Relaxed structures from a DFT study of interstitial Ta in In4AsP3 (P-43m)

They can include metastable forms and reference structures, such as a clean host or a free molecule. Learned potentials proposed many of the starting structures, and made any amorphous part.

A periodic cell (As6In24P18Ta, charge -1), relaxed in r2SCAN+rVV10 with forces of up to 0.21 eV/Å left:
49
Lattice="-5.9341 -5.9341 5.9341 -5.9341 5.9341 5.9341 -5.9341 0 -11.8683" pbc="T T T"
P -8.926 -0.064 -8.859
In -10.388 -1.557 -7.35
In -7.46 1.5 -7.445
As -5.838 -0.003 -6.054
P -9.057 2.88 -6.021
P -8.842 -3.031 -5.855
As -11.892 -5.84 -5.839
In -7.379 -1.361 -4.523
In -4.434 1.373 -4.36
In -10.431 1.465 -4.394
In -10.324 -4.809 -3.903
P -11.958 -2.96 -3
P -8.897 -0.006 -2.97
P -5.9 2.899 -3.014
P -11.827 3.037 -2.999
P -2.954 -0.107 -2.93
In -10.135 4.766 -1.938
In -13.392 1.631 -1.662
In -8.015 -3.839 -1.604
In -10.447 -1.483 -1.581
In -7.47 1.566 -1.519
In -4.471 -1.561 -1.442
P -8.949 3.101 -0.167
As -5.983 0.015 0.008
As -11.901 0.11 -0.049
P -9.121 -2.727 0.275
In -13.357 -1.752 1.278
In -10.117 1.559 1.427
In -7.423 4.452 1.398
In -7.401 -1.438 1.646
In -4.445 1.478 1.561
Ta -13.448 1.41 1.722
P -11.757 2.954 2.761
P -8.935 0.012 3.047
P -5.987 2.973 2.955
P -5.969 -2.994 3.054
P -13.455 -0.354 3.381
In -7.536 -4.429 4.496
In -10.589 -1.376 4.46
In -7.47 1.538 4.467
In -4.568 4.485 4.455
P -9.048 -2.932 5.926
As -12.076 0.266 5.873
As -5.997 -0.035 5.967
P -8.959 2.917 6.005
In -7.562 -1.524 7.447
In -7.461 4.416 7.412
In -10.453 1.451 7.497
P -8.961 0 8.951

A periodic cell (As6In24P18Ta, charge +2, atomic moments summing to 0.5 μB), relaxed in r2SCAN+rVV10:
49
Lattice="-5.9341 -5.9341 5.9341 -5.9341 5.9341 5.9341 -5.9341 0 -11.8683" pbc="T T T"
In -7.478 1.491 -7.467
As -5.905 0.065 -5.957
P -8.925 2.959 -5.985
P -8.8 -2.989 -5.929
As -11.851 -0.036 -5.907
In -10.364 1.525 -4.466
In -10.518 -4.364 -4.422
In -7.444 -1.311 -4.412
P -2.966 -0.035 -2.985
P -11.833 3.001 -3.016
P -11.924 -2.919 -2.937
P -8.918 0.084 -2.947
P -5.896 2.952 -2.934
In -13.355 1.503 -1.69
In -10.312 -1.506 -1.565
In -4.351 -1.54 -1.48
In -7.407 1.512 -1.477
In -10.398 4.449 -1.508
In -7.493 -4.401 -1.301
As -11.881 0.02 0.02
As -5.918 -0.042 -0.019
As -0.021 -0.008 -0.003
P -8.869 3.025 -0.039
P -8.95 -2.9 0.064
In -10.346 -4.429 1.547
In -13.367 -1.692 1.502
In -7.408 -1.494 1.533
In -1.534 -1.51 1.499
Ta -13.408 1.513 1.529
In -10.197 1.536 1.504
In -4.429 1.48 1.505
In -7.409 4.42 1.525
P -14.749 0.019 2.924
P -11.942 2.922 2.936
P -5.964 -3.025 2.965
P -8.866 0.003 2.988
P -2.981 -0.043 2.976
P -5.924 2.944 2.965
In -7.482 -4.448 4.432
In -10.344 -1.494 4.423
In -4.493 -1.538 4.393
In -7.39 1.489 4.445
In -4.449 4.434 4.417
P -8.924 -2.984 5.928
As -11.848 -0.018 5.943
P -8.873 2.91 5.946
In -7.483 -1.513 7.412
In -10.367 1.503 7.443
P -8.928 -0.026 8.884

A periodic cell (As6In24P18Ta, charge +2, atomic moments summing to 0.6 μB), relaxed in r2SCAN+rVV10 with forces of up to 0.16 eV/Å left:
49
Lattice="-5.9341 -5.9341 5.9341 -5.9341 5.9341 5.9341 -5.9341 0 -11.8683" pbc="T T T"
In -7.43 1.438 -7.453
In -10.338 -1.505 -7.424
P -8.745 -3.17 -5.991
P -8.908 2.942 -6.038
As -11.84 -0.034 -5.901
As -6.042 -0.052 -5.825
In -10.528 -4.387 -4.456
In -10.355 1.563 -4.484
In -4.478 1.457 -4.389
In -7.644 -1.474 -4.212
P -2.972 -0.025 -2.987
P -11.795 3.063 -3.049
P -11.905 -2.947 -2.931
P -9.001 0.133 -2.879
In -13.351 1.494 -1.832
In -10.385 -1.483 -1.481
In -7.379 1.535 -1.516
In -7.578 -4.215 -1.351
In -4.347 -1.491 -1.438
In -10.428 4.425 -1.382
As -5.947 -0.033 -0.007
As -11.95 0.11 0.021
P -8.808 3.009 -0.049
P -9.004 -2.863 0.159
In -13.387 -1.678 1.451
In -1.513 -1.48 1.463
In -10.079 1.463 1.462
In -4.432 1.483 1.503
In -7.4 4.451 1.514
In -7.361 -1.522 1.592
Ta -13.392 1.58 1.774
P -14.858 -0.056 2.856
P -11.645 2.884 2.88
P -5.862 -3.012 2.997
P -11.837 -2.947 2.975
P -8.823 -0.041 3.021
P -2.959 -0.036 2.957
P -5.912 2.969 2.95
In -7.483 -4.414 4.377
In -7.371 1.503 4.426
In -10.388 -1.456 4.45
As -5.967 -5.924 5.868
P -8.945 -2.995 5.895
As -11.942 0.072 5.887
P -8.854 2.927 5.93
In -7.465 -1.575 7.382
In -10.369 1.494 7.386
P -8.927 -0.066 8.778
In -10.357 -1.482 10.323
